Simulation summary

Crystal  Symmetry  System  Functional  Formation energy E_f [eV]
AgPd5Ca6  Cmmm  neutral Ca on the Pd site (site 3 of 3), relative to the pure elements, supercell of 36 atoms  PBEsol  1.68
Ni4Pd4Pt  I4/mmm  neutral O at an interstitial site, relative to the pure elements, supercell of 27 atoms  r2SCAN  0.07